Computed values

HfZr (P-6m2), under +2% of biaxial strain in the (0001) plane
functional: GGA-PBEsol
mean density of states in a window of roughly ±0.4 eV centred on E_F: 0.968 states/eV per atom

tetragonal LiTi2O4 (No. 141)
functional: GGA-PBEsol
mean density of states in a window of roughly ±0.4 eV centred on E_F: 0.339 states/eV per atom

bcc tantalum, vanadium substitutional, 1/32 substitution
functional: GGA-PBE
mean density of states in a window of roughly ±0.4 eV centred on E_F: 1.327 states/eV per atom

face-centered cubic aluminum
functional: TPSS
mean density of states in a window of roughly ±0.4 eV centred on E_F: 0.414 states/eV per atom

fcc platinum, neutral hydrogen interstitial (H_i), 27 atoms per supercell
functional: vdW-DF2
mean density of states in a window of roughly ±0.4 eV centred on E_F: 1.470 states/eV per atom

C54-titanium disilicide, gallium on the silicon site (GaSi), with 25% gallium
functional: WC
mean density of states in a window of roughly ±0.4 eV centred on E_F: 0.514 states/eV per atom

monoclinic SnPtS2Te2 (No. 10), bromine on the tellurium site (BrTe), with 25% bromine
functional: rev-vdW-DF2
mean density of states in a window of roughly ±0.4 eV centred on E_F: 0.338 states/eV per atom

Mg2AgZn (Fm-3m), neutral Mg-on-Ag antisite, 32-atom cell
functional: r²SCAN
mean density of states in a window of roughly ±0.4 eV centred on E_F: 0.271 states/eV per atom